Simulation summary

U₂Co₂Al (space group P4/mbm) was studied in r2SCAN meta-GGA, where its number of 6d electrons per uranium atom in filled states equals 3.1, its mean energy of the filled uranium 6d states measured from the Fermi level equals -2.76 eV, its number of 5f electrons per uranium atom in filled states equals 2.9, its mean energy of the filled uranium 5f states measured from the Fermi level equals -1.01 eV, its number of 3d electrons per cobalt atom in filled states equals 7.8 and its mean energy of the filled cobalt 3d states measured from the Fermi level equals -2.26 eV.

Within r2SCAN meta-GGA, Y₃Ni₂Ga₇ (space group Cmmm) is found to have an Y 4d partial density of states at the Fermi level per eV per Y atom of 0.59, a Ni 3d partial density of states at the Fermi level per eV per Ni atom of 0.51, a Ga 4s partial density of states at the Fermi level per eV per Ga atom of 0.031 and a Ga 4p partial density of states at the Fermi level per eV per Ga atom of 0.30.

La₂AgZn₃Ga₄ (space group P4̄m2) was studied in r2SCAN meta-GGA, where its number of 3d electrons per zinc atom in filled states equals 9.9, its mean energy of the filled zinc 3d states measured from the Fermi level equals -7.49 eV, its number of 4s electrons per gallium atom in filled states equals 1.3, its mean energy of the filled gallium 4s states measured from the Fermi level equals -6.35 eV, its number of 4p electrons per gallium atom in filled states equals 2.6 and its mean energy of the filled gallium 4p states measured from the Fermi level equals -2.52 eV.

Within r2SCAN meta-GGA, TlPuGeO₅ (space group P1̄) is found to have a shortest Ge–O distance of 1.75 Å, a shortest Pu–O distance of 2.03 Å and a shortest Tl–O distance of 2.76 Å.